First-principles data

S substituting for Ru at the coincidence interface of RuAl(110) with Ta-terminated WC-type TaN(0001), most stable site, one solute atom per 1.51 nm², matched at 6:10 surface cells, rotated by 24.7°, TaN strained by 1.6% and -0.5% / r²SCAN (remark: an idealized interface, with no sites tried inside the TaN) / minimum S-Ru distance from the solute: 2.30 Å / minimum S-Al distance from the solute: 2.31 Å / minimum S-Ta distance from the solute: 2.34 Å / minimum S-N distance from the solute: 3.16 Å / Bader charge of the S solute: -1.44 e / Voronoi cell volume of the S solute: 14.8 Å^3
S at an Al site of the [-111] Σ7 (321) symmetric tilt grain boundary in RuAl with the CsCl structure, energetically preferred site, 1.00 nm² of boundary area per solute atom / r²SCAN / minimum S-Ru distance from the solute: 2.24 Å / minimum S-Al distance from the solute: 2.74 Å / Bader charge of the S solute: -0.64 e / Voronoi cell volume of the S solute: 11.6 Å^3